{"formula": "Al1 Be1 Cr1 O4", "sg": "P4122, No. 91", "xc": "DFT-r2SCAN", "density [g/cm³]": 4.26, "energy above competing phases [meV/atom]": 65, "cohesive energy [eV/atom]": 6.03}
{"formula": "Be24 Ge1 Te32 Zn7", "sg": "P-43m, No. 215", "xc": "HSEsol", "computed band gap with spin-orbit coupling [eV]": 1.36, "density [g/cm³]": 5.31, "energy above competing phases [meV/atom]": 45}
{"formula": "In1 Ni2 Si2", "sg": "I4/mmm, No. 139", "xc": "r2SCAN+rVV10", "volume [Å³/atom]": 14.6}
{"formula": "PtIn", "sg": "C2/m", "case": "(31-3) surface", "xc": "DFT-r2SCAN", "work function [eV]": 4.58}
{"formula": "C2 In1 Zr4", "sg": "P63/mmc, No. 194", "xc": "DFT-r2SCAN", "shear modulus [GPa]": 78, "Young's modulus [GPa]": 195}
{"formula": "Au15 Gd1 Se16(100) slab", "sg": "P2/m, No. 10", "xc": "r2SCAN+rVV10", "surface energy [J/m2]": 0.24}
{"formula": "Al1 La4 O20 Ta4 Ti1 Tl1", "sg": "P21, No. 4", "xc": "DFT-r2SCAN", "energy of formation [eV/atom]": -3.30}
{"formula": "As1 I3 Sr3", "sg": "I4132, No. 214", "xc": "DFT-r2SCAN", "density [g/cm³]": 4.24, "energy above competing phases [meV/atom]": -18, "cohesive energy [eV/atom]": 3.56}
{"formula": "F3 Hg1 K1", "sg": "Pnma, No. 62", "case": "ion: F, by: vacancy, directions: 3", "xc": "a learned potential (on structures that it relaxed and DFT didn't)", "migration barrier for F by vacancies in all three directions, by a learned potential [eV]": 0.21}
{"formula": "Be3 Cd1 Hg1 Se5", "sg": "Cc, No. 9", "xc": "DFT-r2SCAN", "electronic permittivity by r2SCAN": 6.68}
{"formula": "Lu2Zn4HfO4S5", "sg": "I-4m2", "xc": "DFT-r2SCAN", "density [g/cm³]": 6.08, "energy above competing phases [meV/atom]": 77, "cohesive energy [eV/atom]": 5.13}
{"formula": "In9 Mg1", "sg": "P4/mmm, No. 123", "xc": "r2SCAN+rVV10", "net moment [μB/atom]": 0.00}